CdHgSe$_{2}$ (R3m, rhombohedral)
functional: DFT-HSE06
calculated direct band gap: 0.53 eV

HgCs$_{2}$OBr$_{2}$ (C2/m, monoclinic)
functional: DFT-HSE06
calculated direct band gap: 3.88 eV

ScHoO$_{2}$Br$_{2}$ (Pmmn, orthorhombic)
functional: DFT-HSE06
remark: 4f levels left out
calculated direct band gap: 4.42 eV

TcMnCl$_{6}$ (R3, rhombohedral)
functional: r2SCAN+rVV10
calculated direct band gap: 1.19 eV

CuCs$_{5}$O$_{2}$Se (P4/mmm, tetragonal)
functional: DFT-HSE06
calculated direct band gap: 2.10 eV

HgSrTe$_{2}$ (C2/m, monoclinic)
functional: DFT-HSE06
calculated direct band gap: 1.84 eV

LuNaCs$_{2}$I$_{6}$ (Fm$\bar{3}$m, cubic)
functional: r2SCAN+rVV10
calculated direct band gap: 3.79 eV

Cs2NaSbCl6 double perovskite (Fm-3m)
functional: DFT-HSE06
calculated direct band gap: 4.07 eV

PmLuO3 (Cm)
functional: DFT-HSE06
remark: 4f levels left out
calculated direct band gap: 5.15 eV

Ba(OH)$_{2}$·H$_{2}$O (Pm, monoclinic)
functional: DFT-HSE06
calculated direct band gap: 6.50 eV

ThGeOS2 (P4/nmm)
functional: DFT-HSE06
calculated direct band gap: 0.92 eV

InAgF$_{4}$ (C2/c, monoclinic)
functional: DFT-HSE06
calculated direct band gap: 3.03 eV

cubic calcium metasilicate perovskite (Pm$\bar{3}$m, cubic)
functional: r2SCAN0
calculated direct band gap: 8.65 eV
calculated density: 4.31 g/cm³
energy relative to competing phases: 189 meV per atom
measured: density 4.23 g/cm³ (perovskite, 298 K)

PaSe$_{2}$Cl (P2$_{1}$/m, monoclinic)
functional: DFT-HSE06
calculated direct band gap: 1.27 eV

AuCsI$_{2}$Cl (I4/mmm, tetragonal)
functional: DFT-HSE06
calculated direct band gap: 1.01 eV

Ta$_{4}$Cr$_{2}$O$_{13}$ (C2/m, monoclinic)
functional: DFT-PBE
calculated direct band gap: 1.44 eV

Ni7In2Si8O26 (P1)
functional: DFT-HSE06
calculated direct band gap: 4.95 eV
calculated density: 4.83 g/cm³

thallium(III) fluoride (R$\bar{3}$c, rhombohedral)
functional: DFT-HSE06
calculated direct band gap: 3.59 eV

SnPdYLi (F$\bar{4}$3m, cubic)
functional: DFT-HSE06
calculated direct band gap: 1.08 eV
calculated density: 7.08 g/cm³

BaTeSe (Ima2, orthorhombic)
functional: DFT-HSE06
calculated direct band gap: 2.07 eV

perovskite VNaF$_{3}$
functional: DFT-HSE06
calculated direct band gap: 3.66 eV

LuHfSbO6 (P312)
functional: DFT-HSE06
calculated direct band gap: 5.11 eV
calculated density: 8.17 g/cm³

aluminum oxyfluoride (Pmn2$_{1}$, orthorhombic)
functional: r2SCANh
calculated direct band gap: 6.42 eV
calculated density: 3.70 g/cm³
energy relative to competing phases: 93 meV per atom

Al$_{2}$Mg$_{2}$SbN$_{5}$ (P2$_{1}$, monoclinic)
functional: DFT-r2SCAN
calculated direct band gap: 2.76 eV